Simulation summary

ωB97X-D3(BJ) run on activated complex in the gas-phase protolytic reaction between Ti(CH3)Cl3 and N2H4 that yields Ti(NH2NH)(CH3)Cl2 and HCl, singlet reaction channel finished: magnitude of the imaginary vibrational frequency = 474 1/cm, total Hirshfeld charge of the reactant 1 fragment = -0.33 e
LAK on r²SCAN geometries run on amorphous multicomponent oxide with In, Ga and Zn cations in a mole ratio of 1:2:1, Ga atom (bonded to 5 O; 3.14 Å from the defect) at interstitial H (charge -1; as H on metal; nearest metals Ga at 1.5 Å, Zn at 2.3 Å, Ga at 3.1 Å, Ga at 3.2 Å and Ga at 3.2 Å) (remark: such values missed their lab check; a learned potential made the glass; usually not the lowest form at this charge) finished: gallium-71 quadrupolar coupling C_Q = 11.1 MHz
DD-PBE0 on r²SCAN+rVV10 geometries run on 8-formula-unit perovskite SrZrO3 cell containing 2 H in interstitial positions and 1 vacant Sr site, most stable configuration found, stress-free, Pm symmetry (remark: not checked against measurements) finished: calculated band gap = 5.57 eV
PBE0-D4//rev-vdW-DF2 run on sublimation 1/2 In2(hmds)4Cl2(s) → InC12ClH36N2Si4(g), P-1 molecular crystal with 2 formula units in the primitive unit cell (remark: the same calculation in rev-vdW-DF2 missed its lab check on differences between like compounds) finished: static energy of sublimation ΔE_sub, phonons and molecular vibrations excluded = 126.9 kJ mol⁻¹, sublimation enthalpy at 298 K, estimated as the static lattice energy magnitude minus 2RT = 121.9 kJ mol⁻¹
DFT-r2SCAN run on V2N [P-31m], substitutional Be impurity at the vanadium site finished: q_Bader(Be) = 1.40 e, Be magnetic moment = 0 μB, trace of the relaxation volume tensor = -2.9 Å^3, minimum Be-N distance = 1.83 Å
rev-vdW-DF2//r²SCAN+rVV10 run on (110)-oriented CuCl surface, reaction Cu* + Cl* + H2(g) → Cu vacancy + CuH(g) + HCl(g) at a top Cu atom (originally bonded to 3 Cl), 1.60 nm² slab cell (remark: r2SCAN+rVV10 missed its lab check on which materials etch; the whole slab distorted, so it may not be the real surface) finished: net reaction energy per atom removed = 3.46 eV
r²SCAN ΔSCF on r²SCAN+rVV10 geometries run on fluorinated monoclinic HfO2(001), with 7.6 bridging F per nm², F atom (in F3Si; bonded to Si; one of 2 alike) of reacted SiF4 (split into F3Si (on Hf and O) and F (on Hf)), coverage 0.95 per nm² (remark: not checked against measurements; one of several forms of this termination; the surface is metastable, as it has a lower form; other products may be lower) finished: EB(F 1s) − EB(F 1s, F bonded to Si in SiF4 gas) = -1.30 eV, initial-state component of the F 1s binding energy shift with respect to F bound to Si in gaseous SiF4 = 0.03 eV, final-state relaxation contribution to the F 1s chemical shift from fluorine bonded to silicon in the free SiF4 molecule = -1.33 eV
r²SCAN molecular dynamics run on initially bare Cu(111), then modified (added H: 6.1 per nm²), recoil ejection of Cu from the surface, kick along the outward normal to the Cu atom, which has 9 Cu-Cu and 2 Cu-H bonds to the surface and lies 0.94 Å below the highest atom, 0.66 nm² cell at 0 K, one trajectory after a recoil of 5.279 eV, the departing fragment being the kicked atoms with any ligands that hung on them, less any that have broken away finished: fragment rise at 134.28 fs = 3.51 Å, fragment rise at 181.59 fs = 4.00 Å